Simulation summary

[transition-state theory on rev-vdW-DF2//r2SCAN+rVV10 (no better than guessing on published processes)] TiN(111), with a full layer of NH in the places of the next N versus amorphous HfO2 with 6.7 OH per nm², initial uptake of tetrakis(dimethylamido)hafnium after the inhibitor (dimethylamino)trimethylsilane (100 Pa; a layer with a one-molecule gap in each cell wherever it stays), precursor at 10 Pa (remark: this method missed its lab check on sticking probabilities; first steps on ideal surfaces, not a film's selectivity; one patch of a glass that a learned potential made; this approach missed its lab check on selectivity; uptake on HfO2 is rough): log10 of the uptake rate on NH-covered TiN over that on HfO2 (150 °C) = -7.3, log10 of the uptake rate on NH-covered TiN over that on HfO2 (250 °C) = -5.8